Calculated properties

ordered Zr$_{0.5}$Ti$_{0.5}$I$_{3}$ [C2/m, No. 12]
functional: r2SCAN+U+rVV10
principal component of the electric field gradient at the zirconium site: -3.00 ×10²¹ V/m²
EFG asymmetry parameter η at the Zr site: 0.10
absolute value of eQV_zz/h at the zirconium nucleus: 12.8 MHz
highest ν$_{NQR}$(Zr): 3.82 MHz
principal component of the electric field gradient at the titanium site: 5.35 ×10²¹ V/m²
EFG asymmetry parameter η at the Ti site: 0.61